At the PBEsol+DMFT level, v_{Fe}× (12-fold site) in A15 iron [Pm-3n] (supercell of 32 atoms) shows a largest local d moment surviving at long times in the paramagnet of 1.992 Bohr magnetons and a largest instantaneous d-shell magnetic moment of 2.488 Bohr magnetons.
According to PBEsol+DMFT, Ti_{Sn}× in S4SnTi [P-3m1] (supercell of 36 atoms) has a largest local d moment surviving at long times in the paramagnet of 0.048 Bohr magnetons and a largest instantaneous d-shell magnetic moment of 1.391 Bohr magnetons.
At the PBEsol+DMFT level, FeTe2Y6 [P-62m] shows a largest local d moment surviving at long times in the paramagnet of 0.875 Bohr magnetons and a largest instantaneous d-shell magnetic moment of 2.053 Bohr magnetons.
According to PBEsol+DMFT, Ta substituting for Hf in Hf2CrB6 [P-31m] (1 in 6) has a largest local d moment surviving at long times in the paramagnet of 1.532 Bohr magnetons and a largest instantaneous d-shell magnetic moment of 2.418 Bohr magnetons.
At the PBEsol+DMFT level, Rb_{Cs} in Cs2F6KNi [Fm-3m] (substituted fraction x = 1/8) shows a largest local d moment surviving at long times in the paramagnet of 2.817 Bohr magnetons and a largest instantaneous d-shell magnetic moment of 2.845 Bohr magnetons.
At the PBEsol+DMFT level, Al8CaFe4 [I4/mmm] shows a largest local d moment surviving at long times in the paramagnet of 1.085 Bohr magnetons and a largest instantaneous d-shell magnetic moment of 1.965 Bohr magnetons.
According to PBEsol+DMFT, the (001) surface of Cu4NiPt4 [I4/mmm] (film 3.7 angstroms in thickness) has a largest local d moment surviving at long times in the paramagnet of 0.918 Bohr magnetons and a largest instantaneous d-shell magnetic moment of 1.025 Bohr magnetons.
At the PBEsol+DMFT level, Tl_{In} in CrInO2 [R-3m] (substituted fraction x = 1/7) shows a largest local d moment surviving at long times in the paramagnet of 2.912 Bohr magnetons and a largest instantaneous d-shell magnetic moment of 3.060 Bohr magnetons.